Simulation summary

When ordered Hf$_{0.25}$Ti$_{0.75}$Si in Pm is calculated with r2SCAN, the elastic tensor component C$_{44}$ is 152 GPa, the elastic tensor component C$_{55}$ is 101 GPa, the elastic tensor component C$_{66}$ is 95.2 GPa, the elastic tensor component C$_{15}$ is -3.6 GPa, the elastic tensor component C$_{25}$ is 2.2 GPa and the elastic tensor component C$_{35}$ is -4.8 GPa.
We ran r2SCAN on Sc$_{2}$NiS in Cmcm and found that its elastic tensor component C$_{44}$ is 58.9 GPa, its elastic tensor component C$_{55}$ is 75.8 GPa and its elastic tensor component C$_{66}$ is 43.0 GPa.
We ran r2SCAN on ZnSiAsP in I2$_{1}$2$_{1}$2$_{1}$ and found that its elastic tensor component C$_{44}$ is 70.5 GPa, its elastic tensor component C$_{55}$ is 69.3 GPa and its elastic tensor component C$_{66}$ is 67.7 GPa.
We ran r2SCAN on Rh$_{3}$Sb in Pm$\bar{3}$m and found that its elastic tensor component C$_{11}$ is 350 GPa, its elastic tensor component C$_{12}$ is 165 GPa and its elastic tensor component C$_{44}$ is 129 GPa.
When Zr4Ru3Pd in Pmmm is calculated with r2SCAN, the elastic tensor component C$_{44}$ is 16.0 GPa, the elastic tensor component C$_{55}$ is 57.2 GPa and the elastic tensor component C$_{66}$ is 56.3 GPa.
We ran r2SCAN+rVV10 on Bi$_{3}$SbTe$_{6}$ in P2$_{1}$/m and found that its elastic tensor component C$_{46}$ is 5.0 GPa.
We ran r2SCAN on Li$_{3}$AlMo$_{2}$O$_{6}$(AsO$_{4}$)$_{2}$ in P$\bar{1}$ and found that its elastic tensor component C$_{45}$ is 0.9 GPa, its elastic tensor component C$_{46}$ is -0.4 GPa and its elastic tensor component C$_{56}$ is 2.1 GPa.
When Sc$_{5}$PdAl$_{4}$ in P4/mmm is calculated with r2SCAN, the elastic tensor component C$_{11}$ is 115 GPa, the elastic tensor component C$_{12}$ is 77.0 GPa, the elastic tensor component C$_{13}$ is 75.2 GPa, the elastic tensor component C$_{33}$ is 109 GPa, the elastic tensor component C$_{44}$ is 76.5 GPa and the elastic tensor component C$_{66}$ is 86.7 GPa.